Calculations on Pt₂Zr (I4/mmm, #139) with r2SCAN yield a density of states N(E) averaged over approximately E_F ± 0.2 eV of 0.503 states/eV per atom, a mean magnitude of the group velocity on the Fermi surface of 4.004 10⁵ m/s, a Drude ħω_p (rms average over x, y and z) of 4.330 eV, an ab-plane unscreened plasma frequency of 4.531 eV, a c-axis Drude plasma frequency of 3.897 eV and a mean ρ_0 × λ over crystal directions of 14.92 10⁻¹⁶ Ω m².

With HSE06, we obtain for Y4Au3Li (P4/mmm) (+2.4% biaxial strain in the (001) plane, other dimensions held) a density of states N(E) averaged over approximately E_F ± 0.2 eV of 0.495 states/eV per atom, an E_strain of 13.55 meV per atom and a mean in-plane stress (negative in compression) of 3.439 GPa.

Calculations on Pb₂Hg₂AsP₂Sb (C2, #5) (constrained to the Cd₂Pb₂AsP₂Sb lattice) with HSE03 yield a density of states N(E) averaged over approximately E_F ± 0.2 eV of 0.048 states/eV per atom.

With HSE06, we obtain for PtSrBaSi (R3m, #160) a density of states N(E) averaged over approximately E_F ± 0.2 eV of 0.631 states/eV per atom and a mean magnitude of the group velocity on the Fermi surface of 2.718 10⁵ m/s.

Calculations on Ga₂Li₂ScCa (P3̄m1, #164) (constrained to the CaScCu₂Ga₂ lattice) with r2SCAN yield a density of states N(E) averaged over approximately E_F ± 0.2 eV of 0.534 states/eV per atom.

Calculations on AlAuTa (P6₃/mmc, #194) with r²SCAN-L yield a density of states N(E) averaged over approximately E_F ± 0.2 eV of 0.643 states/eV per atom.

With mBEEF, we obtain for Al₂BaH₂ (P3̄m1, #164) a density of states N(E) averaged over approximately E_F ± 0.2 eV of 0.043 states/eV per atom.

Calculations on BS (Fm3̄m, #225) with LDA yield a density of states N(E) averaged over approximately E_F ± 0.2 eV of 0.292 states/eV per atom, a mean magnitude of the group velocity on the Fermi surface of 12.55 10⁵ m/s and a total energy with respect to the R3m structure of 1077 meV per atom.

With LDA, we obtain for PdTi₂Te₃Se₃ (R3, #146) (constrained to the PdPt₂Te₃Se₃ lattice) a density of states N(E) averaged over approximately E_F ± 0.2 eV of 0.664 states/eV per atom.

Calculations on Ni₅Mn (P6̄m2, #187) with r2SCAN yield a density of states N(E) averaged over approximately E_F ± 0.2 eV of 1.205 states/eV per atom, a spin polarization near the Fermi level of -75.16 % and a highest spin moment of any atom of 3.561 μ_B.

Calculations on V₂Ta₄C₃ (P3m1, #156) with PBEsol yield a density of states N(E) averaged over approximately E_F ± 0.2 eV of 0.337 states/eV per atom, a modulus of rigidity (Hill average) of 137.4 GPa, a VRH-averaged elastic modulus E of 349.5 GPa, a C11 of 482.4 GPa, a C12 of 154.7 GPa and a C13 of 133.9 GPa.

Calculations on VFeSb (P63/mmc) (-3% uniaxial strain along [1-100]) with WC yield a density of states N(E) averaged over approximately E_F ± 0.2 eV of 1.396 states/eV per atom.

Calculations on Pb3Si2C3 (Fmm2) with vdW-DF2 yield a density of states N(E) averaged over approximately E_F ± 0.2 eV of 0.707 states/eV per atom.

Calculations on ZnTiGe (P6̄m2, #187) with HSEsol yield a density of states N(E) averaged over approximately E_F ± 0.2 eV of 0.537 states/eV per atom, a mean magnitude of the group velocity on the Fermi surface of 3.560 10⁵ m/s, a C11 of 107.2 GPa, a C12 of 182.5 GPa, a C13 of 112.1 GPa and a C33 of 159.5 GPa.

With LAK, we obtain for Ru₄ZrMg (F4̄3m, #216) (constrained to the MgZrCo₄ lattice) a density of states N(E) averaged over approximately E_F ± 0.2 eV of 0.744 states/eV per atom.

Calculations on ordered TiGa₀.₅Al₀.₅ (Fm3̄m, #225) (constrained to the Sc₂GaAl lattice) with r2SCAN yield a density of states N(E) averaged over approximately E_F ± 0.2 eV of 0.964 states/eV per atom, a mean magnitude of the group velocity on the Fermi surface of 3.066 10⁵ m/s and a spin polarization near the Fermi level of 47.99 %.

Calculations on BiGaS₄ (Cmmm, #65) with PBEsol+D3(BJ) yield a density of states N(E) averaged over approximately E_F ± 0.2 eV of 0.578 states/eV per atom.

With HSE12, we obtain for BaMgAu2Ga (I-4m2) a density of states N(E) averaged over approximately E_F ± 0.2 eV of 0.376 states/eV per atom.

With r2SCAN, we obtain for CoGe₂ (Fm3̄m, #225) a density of states N(E) averaged over approximately E_F ± 0.2 eV of 0.430 states/eV per atom and a mean magnitude of the group velocity on the Fermi surface of 6.350 10⁵ m/s.

Calculations on RhIrBaC₂ (I4̄m2, #119) with r2SCAN yield a density of states N(E) averaged over approximately E_F ± 0.2 eV of 0.191 states/eV per atom, a Drude ħω_p (rms average over x, y and z) of 2.946 eV, an ab-plane unscreened plasma frequency of 2.966 eV, a c-axis Drude plasma frequency of 2.905 eV, a mean ρ_0 × λ over crystal directions of 32.37 10⁻¹⁶ Ω m² and an in-plane ρλ product of 36.69 10⁻¹⁶ Ω m².

Calculations on Zn₂CuY₃ (P3̄m1, #164) with PBEsol yield a density of states N(E) averaged over approximately E_F ± 0.2 eV of 1.035 states/eV per atom, a modulus of rigidity (Hill average) of 34.39 GPa, a VRH-averaged elastic modulus E of 88.69 GPa, a C11 of 120.0 GPa, a C12 of 47.99 GPa and a C13 of 42.72 GPa.

Calculations on BiSc₂O₂ (I4/mmm, #139) (constrained to the Y₂BiO₂ lattice) with HSE06 yield a density of states N(E) averaged over approximately E_F ± 0.2 eV of 0.112 states/eV per atom.

With WC, we obtain for GaPd₂Mg (Fm3̄m, #225) a density of states N(E) averaged over approximately E_F ± 0.2 eV of 0.387 states/eV per atom and a mean magnitude of the group velocity on the Fermi surface of 8.843 10⁵ m/s.

With r2SCAN, we obtain for AuNb (Pmma, #51) (constrained to the NbPt lattice) a density of states N(E) averaged over approximately E_F ± 0.2 eV of 0.625 states/eV per atom, a mean magnitude of the group velocity on the Fermi surface of 5.034 10⁵ m/s, a Drude ħω_p (rms average over x, y and z) of 5.463 eV and a mean ρ_0 × λ over crystal directions of 9.643 10⁻¹⁶ Ω m².

With LDA+U+SOC, we obtain for Co₄MnGd (F4̄3m, #216) (remark: not the ground state) a density of states N(E) averaged over approximately E_F ± 0.2 eV of 1.464 states/eV per atom, a highest spin moment of any atom of 6.803 μ_B and a maximum magnitude of the site-projected orbital moment of 0.092 μ_B.

Calculations on Y2Pt2In (Immm) with HISS yield a density of states N(E) averaged over approximately E_F ± 0.2 eV of 0.390 states/eV per atom.

With SCAN, we obtain for CuMo (P4/mmm, #123) a density of states N(E) averaged over approximately E_F ± 0.2 eV of 0.688 states/eV per atom and a mean magnitude of the group velocity on the Fermi surface of 5.850 10⁵ m/s.

With AM05, we obtain for TiTaGe₂Si₂ (C2/m, #12) a density of states N(E) averaged over approximately E_F ± 0.2 eV of 0.490 states/eV per atom.

Calculations on BiZn₄TeSBr (I4̄m2, #119) with rVV10 yield a density of states N(E) averaged over approximately E_F ± 0.2 eV of 0.389 states/eV per atom.

With WC, we obtain for AuAgIn (P4/nmm) a density of states N(E) averaged over approximately E_F ± 0.2 eV of 0.341 states/eV per atom.

Calculations on LaPdGe (I41md) with r2SCAN yield a density of states N(E) averaged over approximately E_F ± 0.2 eV of 0.549 states/eV per atom.

With HSE06, we obtain for YNi2Zn (P63/mmc) a density of states N(E) averaged over approximately E_F ± 0.2 eV of 0.420 states/eV per atom.